First-principles data

Al3PAs2(100) [I-4m2], film thickness 6.0 Å by GGA-PBEsol => ionization energy 5.44 eV